DFT results

At the r2SCAN ΔSCF on r2SCAN+rVV10 geometries level, a C atom (bonded to 2 H, C and Ga, and to Al of the surface) of intact adsorbed GaEt3 on bare α-Al2O3 (0001) substrate (at a coverage of 0.73/nm²) (remark: not checked against measurements; at best metastable, as a reacted form is lower) shows a core-level C 1s binding-energy shift (relative to C bonded to 2 H, C and Ga in gaseous GaEt3) of -0.14 eV, an initial-state part of the C 1s shift (relative to C bonded to 2 H, C and Ga in gaseous GaEt3) of 0.78 eV and a final-state (screening) part of the C 1s shift (relative to C bonded to 2 H, C and Ga in gaseous GaEt3) of -0.92 eV. At the r2SCAN ΔSCF on r2SCAN+rVV10 geometries level, a C atom (bonded to 3 H and C) of intact adsorbed BuSH on dried amorphous SiO2, with strained, exposed Si and 1.4 free OH per nm² (coverage 0.69 per nm²) (remark: not checked against measurements; one small patch, and a learned potential made the glass; the surface is metastable, as it has a lower form) shows a core-level C 1s binding-energy shift (relative to C bonded to 3 H and C in gaseous BuSH) of -0.37 eV, an initial-state part of the C 1s shift (relative to C bonded to 3 H and C in gaseous BuSH) of 0.40 eV and a final-state (screening) part of the C 1s shift (relative to C bonded to 3 H and C in gaseous BuSH) of -0.77 eV. According to PBEsol ΔSCF on r2SCAN geometries, a C antisite on the Si site (CSi) in 4H-SiC (4H polytype, charge 0, on the Si site with 4 C at 1.88 to 1.89 Å, atom: C with 4 C at 1.67 to 1.68 Å, part of the defect) (remark: such values missed their lab check) has a C 1s core-level binding energy shift relative to the average over C sites in the perfect crystal of 3.25 eV. According to r2SCAN ΔSCF on HSE06 geometries, a C atom (bonded to 1 C at 1.53 Å and 3 Si at 1.90 to 1.93 Å; 1.2 Å from the defect's centre; 1.3 Å into the 4H-SiC from the interface at the Si face (0001) of 4H-SiC) at a regular C-C bond with added H (charge 0; spin moment 1 μB; 1.0 Å into the 4H-SiC from the interface at the Si face (0001) of 4H-SiC) in a stack of 4H-SiC/SiO2 heterostructure formed on the polar faces (model no. 4) (remark: atoms' shifts narrowly missed their lab check; one small model of the interface; the mean of any spin-split line; the passivant doesn't stay bonded at the defect; the named bond stays whole, and another breaks) has a change in the same atom's C 1s binding energy on introducing the defect of 0.10 eV.